1. RhAuZn₄ (space group Immm, No. 71): DFT (r2SCAN) reflectivity at 450 nm 44 %, reflectivity at 550 nm 51 %, reflectivity at 633 nm 58 %, reflectivity at 650 nm 59 %